Calculated properties

an isolated Mn adatom on Mo(110) under 1.5% biaxial tensile strain was studied in r²SCAN+rVV10, where its minimum adatom–Mo distance in the ground-state adsorption geometry equals 2.61 Å, its z_ad − z_top(clean) at the lowest-energy site equals 2.04 Å, its Bader charge at the most stable site equals 0.22 e and its abs(μ_spin) on the adatom (Hirshfeld, lowest site) equals 4.39 Bohr magnetons.
A Ga atom (bonded to 4 O at 1.83 to 1.87 Å) (the lower in coupling of 2 such) in amorphous Ga-Zn mixed oxide with a molar Ga-to-Zn ratio of 5:1 (undefected host, quenched structure no. 8) was studied in r²SCAN (remark: such values missed their lab check; a learned potential made the glass), where its C_Q(⁷¹Ga) equals -8.6 MHz and its asymmetry η_Q of the quadrupole coupling tensor equals 0.41.